Computed values

Formula  Symmetry  Theory  Remark  E_f [eV/atom]
Ti6CuRu2Zn3  Cmmm  AM05  doubtful: it includes the strain energy of another functional's geometry  -0.34
RhAgCu2  Pmm2, #25  DFT-LDA  -  0.19
Mg4BiPN6  Cm, #8  r²SCAN  -  -0.62
TiMnSb  P4/nmm, #129  RPA@r2SCAN  -  -0.36
TaPd6Al  P4/mmm, #123  AM05  -  -0.62
Pb3As4  P-43m, #215  GGA-PBEsol  -  0.24
Fr4CuBr3  Cmmm  BLYP+SOC  -  -1.31
HfPd4Au  F-43m, #216  MACE-MPA-0 (machine-learned potential)  -  -0.42
Ga3BNAs3  Amm2, #38  vdW-DF2  -  -0.07
Zn4GeSe5  I4  GGA-PBEsol  -  -0.42
RbNaAuBi  Ama2, #40  r2SCAN+D3(BJ)-ATM  -  -0.43
Cs6Ag3AuI2  I4mm, #107  AM05  -  -0.59